Simulation summary

monoclinic NiB (C2/c), Al_B defect, 1/16 substitution / PBEsol / D(E) averaged from about 0.4 eV below to about 0.4 eV above EF: 0.453 states/eV per atom
monoclinic V4Rh (C2/m) / HSE06 (remark: doubtful: it includes the strain energy of another functional's geometry) / formation energy per atom: -0.31 eV atom⁻¹
monoclinic ZrNi2Al5 (C2/m), Sc_Zr defect, 1/4 substitution / r2SCAN / a: 5.645 Å / lattice parameter b: 5.645 Å / c-axis length: 7.781 Å / average distance from the dopant site to its 12 nearest neighbors: 2.895 Å / change in cell volume per atom: 0.086 %
orthorhombic Ca2Pd4Ge3Si (C222), La_Ca defect, 1/6 substitution / HISS / D(E) averaged from about 0.4 eV below to about 0.4 eV above EF: 0.333 states/eV per atom
Ba3ScIr2O9 (P-3m1) / vdW-DF-C09 / D(E) averaged from about 0.4 eV below to about 0.4 eV above EF: 0.571 states/eV per atom / DOS spin polarization near EF: -6.45 % / largest atomic spin magnetic moment: 0.349 μ_B
Nb6FeAs2 (P-62m), (10-10) surface, 18.3 Å film / r2SCAN-L / D(E) averaged from about 0.2 eV below to about 0.2 eV above EF: 0.767 states/eV per atom
orthorhombic LuVO3(001) (Pnma), film thickness 5.1 Å / r2SCAN / surface energy σ: 1.65 J m⁻²
Ta4TiC5 (Immm), (010) surface, 8.8 Å film / r2SCAN / surface energy σ: 1.65 J m⁻²